Formula & System & Theory & Remark & Result \\
\hline
Mo (110), bare & reaction [C4H9S]* + HfCl4 → Cl* + [C4H9S]HfCl3* at a full inhibitor layer of butanethiol (bound by BuSH → C4H9S* + ½ H2; 5.9 per nm²), less one molecule per cell,, 1.54 nm² of surface per supercell & r²SCAN+rVV10 & - & Bader net atomic charge of the reacting Mo at the saddle point -0.07 e; Bader net atomic charge of the reacting S at the saddle point -0.77 e; Bader net atomic charge of the reacting Hf at the saddle point 1.83 e; Bader net atomic charge of the reacting Cl at the saddle point -0.68 e \\
Pt (111), bare & reaction MoCl5 → MoCl4* + Cl* at a full inhibitor layer of (dimethylamino)trimethylsilane (bound by SiMe3(NMe2) → SiC5H14N* + ½ H2; 1.8 per nm²), 1.67 nm² of surface per supercell & r²SCAN+rVV10 & an unconfirmed saddle; the inhibitors move aside, over an unknown barrier & Bader net atomic charge of the reacting Mo at the saddle point 1.71 e; Bader net atomic charge of the reacting Cl at the saddle point -0.41 e \\